IrRh3 in Pmmm, orthorhombic, (110) facet, 4.4 Å thick
functional: SOGGA
vacuum work function: 5.32 eV

MnCr2SnO6 in R3, rhombohedral, bismuth replacing manganese, 1-in-4 replacement
functional: r2SCAN+rVV10
total spin moment ms of the cell: 9.939 Bohr magnetons
largest local spin magnetic moment μ_spin: 4.272 Bohr magnetons

Hf4CuSi in P4/mcc, tetragonal, zirconium replacing hafnium, 1-in-16 replacement
functional: DFT (r2SCAN)
lattice parameter a: 6.560 Å
unit-cell parameter c: 5.179 Å
average nearest-neighbor distance at the 15-coordinate dopant site: 3.176 Å
relative change in volume per atom: 0.268 %

NbRhAu in I4mm, tetragonal, neutral rhodium on the gold site, 27-site supercell, all Δμ = 0 relative to the elemental phases
functional: hybrid DFT (HSE06)
remark: doubtful: it includes the strain energy of another functional's geometry
E_f: -0.60 eV

ScZrRh2 in Fm-3m, (110) surface, 11.4 Å film
functional: TM
DOS within ~0.2 eV of EF: 0.561 states/eV per atom

Y4Au3Zn in P4/mmm, tetragonal
functional: HISS
calculated VBM–CBM gap: 0.00 eV

HfSn2S3Se3 in R3, rhombohedral
functional: rVV10
atomic volume: 25.4 Å3/atom

Mg7CuO8 in P4/mmm, tetragonal
functional: DFT (PBEsol)
DOS within ~0.4 eV of EF: 0.138 states/eV per atom

PbNbO3 in Pm-3m, cubic
functional: PBEsol+DMFT
largest paramagnetic-state d-shell local moment at long times: 0.182 Bohr magnetons
largest instantaneous d-shell magnetic moment: 1.487 Bohr magnetons

Ti5Rh4Pt in P4/mmm, (101) surface, 11.4 Å film
functional: DFT (PBEsol)
specific surface energy: 2.39 J m⁻²

Fe8Al in I4/mmm, tetragonal, neutral hydrogen interstitial, supercell of 27 atoms, under aluminum-rich conditions
functional: MS-PBEl
remark: doubtful: it includes the strain energy of another functional's geometry
E_f: 0.07 eV

ordered In0.5Ga0.5P in P1, triclinic, ruthenium replacing gallium (site 1 of 2), 1-in-8 replacement
functional: DFT (r2SCAN)
substitution energy E_sub: 1.71 eV